Computed values

1. Ba2CrTaO6 (barium chromium tantalum oxide) (P6_3/mmc): HSE theoretical Eg (direct) 3.87 eV
2. Pt7Ge (platinum germanide) (Fm-3m): GGA-PBEsol net magnetization 0.00 Bohr magnetons per atom
3. CaRhBi (Pnma), no spin: r²SCAN crystallographic density Dx 8.39 g/cm^3, cohesion energy 3.91 eV/atom, DOS at EF 0.467 per eV per atom
4. Th2Ru (C2/m): r²SCAN particle elongation (Gibbs–Wulff construction) 1.27, flatness of the Wulff construction 1.04, relative area of the most exposed facet family in the Wulff construction 22 %, area-averaged γ of the equilibrium crystal shape (ECS) 1.10 J m-2, formation energy of a 5 nm nanoparticle -0.168 eV/atom, particle sphericity from the Wulff construction 0.92
5. La2PdCu3 (Fmmm), (111) surface: the study of adsorption in HSE06+D4 (starting from r²SCAN's structures) energy change on hydrogen adsorption using the HSE06 hybrid functional with Grimme's D4 dispersion -0.80 eV, CO adsorption energy (HSE06+D4) -1.34 eV, E_ads(H) − E_ads(CO) (HSE06+D4) 0.55 eV
6. Ho-Ir compound Ho5Ir3 (P6_3/mcm): r²SCAN crystallographic density Dx 12.86 g/cm^3, E_hull (compound itself excluded from the hull) 47 meV/atom, DOS at EF 0.54 per eV per atom
7. Al2HfO5 (aluminum hafnium oxide) (Cmcm), Co_Al defect: r²SCAN, against HSE06's band edges donor CTL below the CB minimum 4.66 eV, acceptor charge transition level referenced to the VBM 2.76 eV, depth of the deepest CTL from the closest band edge 2.76 eV
8. Mg2SiO4 (R-3): HSE theoretical Eg 6.04 eV; vs observed: Mg2SiO4 (forsterite, Pnma): band gap 8.8 eV